First-principles data

* ordered MgS0.25Se0.75 (space group R3m, rhombohedral), (11-20) slab, 10.3 Å film: LDA surface energy 0.60 J/m²